First-principles data

Crystal  Symmetry  Theory  Remark  Result
ordered In0.25Ga0.5Al0.25P  I-42m, tetragonal  SevenNet-0 (machine-learned potential)  -  lowest Γ-point phonon frequency excluding acoustic modes (imaginary reported as negative) 88.05 cm-1
ordered K1.5Na0.5Mo0.5W0.5O4  P3m1, trigonal  r²SCAN  -  highest Gamma-point phonon wavenumber of the calculated cell 958.9 cm-1
TiTaP  Pmmn  MACE-MPA-0 (machine-learned potential)  doubtful: it relaxed to a cell whose proportions differ from the given one's by over 8%  volume per atom 16 Å³/atom
CuGa2Ta  P4/mmm, tetragonal  PET-OMAD-S (machine-learned potential)  -  lowest Γ-point phonon frequency excluding acoustic modes (imaginary reported as negative) 63.17 cm-1
AgAlY  P-62m, hexagonal  HSE03+SOC  -  calculated bandgap energy 0.0 eV
CGe3Si3Ta  R3m, rhombohedral  MACE-MPA-0 (machine-learned potential)  -  lowest Γ-point phonon frequency excluding acoustic modes (imaginary reported as negative) 45.48 cm-1
AgMnSe2  I-42d  MACE-MPA-0 (machine-learned potential)  not the ground state  formation enthalpy -0.3 eV atom⁻¹
PtReTi2  P4/mmm, tetragonal  MACE-MPA-0 (machine-learned potential)  -  volume per atom 15 Å³/atom